Calculations on trigonal Ca$_2$Al$_2$Te$_5$ [P-3m1, no. 164] with HSE06+D3 yield a theoretical energy gap of 1.12 eV. With HSE03, we obtain for rhombohedral WN$_2$ [R-3m, no. 166] an average DOS within approximately ±0.2 eV of the Fermi level of 0.257 states/eV per atom, an average v$_F$ of 5.645 10⁵ m/s, a Voigt–Reuss–Hill shear modulus of 68.56 GPa, a Hill-averaged Young's modulus of 193.2 GPa, a C11 of 446.0 GPa and a C12 of 304.0 GPa. Calculations on tetragonal InAu$_2$Sb [P4/mmm, no. 123] (-0.5% uniaxial strain along [100]) with DFT (LDA) (remark: doubtful: the k-mesh, or the interpolation on it, may be too coarse) yield an energy difference ΔE with respect to the unstrained lattice of 0.057 meV/atom and a stress along the uniaxial loading direction (positive for tension) of -0.050 GPa. With rigid-ion Morse (force field), we obtain for cubic Ba$_6$TiO$_8$ [Fm-3m, no. 225] a speed of sound (longitudinal, polycrystalline) of 4.427 km s⁻¹, a polycrystalline transverse sound velocity of 2.525 km s⁻¹ and a Debye temperature from elastic constants of 305.1 K. With MACE-MPA-0 (machine-learned potential), we obtain for monoclinic MnFe$_3$B$_4$ [C2/c, no. 15] a mean atomic volume of 7.8 Å3/atom. With PET-OMat-S (machine-learned potential), we obtain for Cu2Ag [C2/m] a mean atomic volume of 13.8 Å3/atom. Calculations on monoclinic Sr$_2$Hg$_2$InGa$_5$ [C2, no. 5] with r²SCAN+SOC yield a theoretical energy gap of 0.00 eV. Calculations on Ni3Au2Ga [Cmmm] with PET-OMat-S (machine-learned potential) yield a mean atomic volume of 13.7 Å3/atom.